Calculated properties

With r2SCAN+rVV10, we obtain for rhombohedral KCuRh₂Se₄ (R3m) a ΔH_f of -0.56 eV atom⁻¹.

Calculations on monoclinic ordered Cd₀.₂₅Zn₀.₇₅GaSbTe (Cm) with r2SCAN yield an electronic contribution to the dielectric constant from r2SCAN of 10.92.

With r2SCAN, we obtain for FeNiAl2 (Fm-3m) a ρ of 5.91 g/cm3, a cohesive energy (E_coh) of 4.57 eV atom⁻¹ and an electronic density of states at the Fermi level N(E_F) of 0.307 per eV per atom.

Calculations on the (100) surface plane of orthorhombic Ba₂O (Ibam) with r2SCAN+rVV10 yield a surface energy of 0.28 J/m².

Calculations on Sc2GeN (P63/mmc) with r2SCAN yield an E_surf for the lowest-energy termination of the most easily formed face of 1.26 J/m² and a Φ (lowest-energy face, lowest-energy termination) of 3.22 eV.

With r2SCAN, we obtain for tetragonal MoRe₃Al₂ (P4mm) a mean E_vac for a set of vacancies of 2.44 eV.

With an optimally tuned hybrid with spin-orbit coupling, we obtain for triclinic OsSi₂P₄ (P1) a computed band gap of 1.13 eV.

Calculations on the (001) surface plane of triclinic LiVMoO₆ (P1̄) with r2SCAN yield a surface energy of 0.31 J/m².

Calculations on the (011) surface plane of monoclinic Pd₇B₄ (C2/c) with r2SCAN yield a surface energy of 1.51 J/m².

Calculations on tetragonal Ba₂MoO₄ (I4/mmm) with r2SCAN yield a ΔH_f of -2.71 eV atom⁻¹.

With r2SCAN, we obtain for the (001) surface of Li2MgNb4O8 (P2/m) a VBM depth below vacuum of 1.45 eV.

With RPA, on RPBE's structures, we obtain for the (111) surface of NiPtCuIn (Pmmm) (sites: 2) a RPA adsorption energy of CO of -1.24 eV.

Calculations on the (010) surface plane of orthorhombic ordered AlGe₀.₅Si₀.₅SbO₆ (Cmm2) with HSE06, with the vacuum from r2SCAN+rVV10 yield a HSE06 ionization potential of 9.09 eV and an electron affinity χ calculated with HSE06 of 4.82 eV.

With the study of a defect (r2SCAN, against HSE06's band edges), we obtain for hydrogen in an interstitial position (Hᵢ) in orthorhombic BaAgCuTe₂ (Pnma) a formation energy of the defect with the Fermi level at mid-gap, under growth conditions that favour it of 1.64 eV.

With r2SCAN, we obtain for orthorhombic Hf₃GaSi₂ (Cmcm) a computed band gap of 0.00 eV.

Calculations on monoclinic Lu₁₄RhHfW₈O₄₈ (P2) with HSE06 yield a computed band gap of 3.18 eV.

Calculations on the (113) surface plane of tetragonal Mg₂WPt₉ (P4/mmm) with r2SCAN yield a CO adsorption energy using the regularized-restored SCAN (r²SCAN) functional of -2.25 eV.

Calculations on the neutral oxygen vacancy (VO) in orthorhombic SrTaO₃ (Pnma) (O-rich) with r2SCAN yield a formation energy E_f of 6.01 eV.

Calculations on rhombohedral Sb₉Te (R3̄m) with r2SCAN+rVV10 yield a ΔH_f of 0.00 eV atom⁻¹.

Calculations on hexagonal KSc₅O₂ (P6̄m2) with r2SCAN yield a K_0 of 71 GPa.

With r2SCAN, we obtain for CaPdZnSi2 (I-4m2) a G of 54 GPa and a Young's modulus of 138 GPa.

With r2SCAN, we obtain for HfTiO4 (Cmmm) a magnetic moment of 0.00 μB/atom.

Calculations on the (041) surface plane of orthorhombic Y₂Ni₄Ga₃ (Cmce) (no spin) with r2SCAN yield a surface energy of 1.47 J/m².

With r2SCAN+U, we obtain for orthorhombic Na₂FeAlO₄ (C222₁) a ΔH_f of -2.31 eV atom⁻¹.

Calculations on tetragonal Ti₂Ni₄Pd₅Al (P4/mmm) with r2SCAN yield a magnetic moment of 0.00 μB/atom.

With r2SCAN+rVV10, we obtain for BeF2 (I4/mcm) a computed band gap of 9.33 eV.

Calculations on the (100) surface plane of tetragonal K₂CaSnO₄ (I4̄) with r2SCAN yield a r2SCAN E_ads(H₂, molecular) of -0.14 eV.

Calculations on orthorhombic Ca₂ZnHfO₅ (Pnma) with r2SCAN yield a ΔH_f of -3.07 eV atom⁻¹.

Calculations on the (0001) surface plane of trigonal SrTa₂O₆ (P3̄1m) (against: SiC) with band alignment (HSE06, as a correction to r2SCAN) yield a conduction-band discontinuity ΔE_C relative to cubic SiC at the HSE06 level of 4.50 eV, a hole barrier height Φ_h from cubic-phase SiC (HSE06) of -0.63 eV and a HSE06 minimum band offset with respect to cubic SiC of -0.63 eV.

With r2SCAN, we obtain for monoclinic SrZr₄N₅ (C2/m) a K_0 of 204 GPa.

Calculations on triclinic ordered Ga₁.₅Al₀.₅TaSbO₈ (P1) with HSE06 yield a computed band gap of 4.17 eV.

With r2SCAN, we obtain for alpha-SnO (P4/nmm) a ρ of 6.25 g/cm3, an energy above the convex hull of competing phases of 41 meV/atom and a cohesive energy (E_coh) of 4.41 eV atom⁻¹. In experiments on it, the density is 6.45 g/cm³ (tetragonal, 298 K) and the cohesive energy is 4.3188 eV per atom (tetragonal, 0 K).